{"formula": "ordered MgS₀.₅Se₀.₅", "sg": "#59", "case": "(100)-oriented surface, 5.6 Å film", "xc": "DFT-LDA", "remark": "doubtful: the gap is so narrow that the bands may be crossed or inverted", "calculated band gap [eV]": 0.1}
{"formula": "BaMg2PNO8", "sg": "P3", "xc": "r2SCAN meta-GGA", "calculated band gap [eV]": 5.1}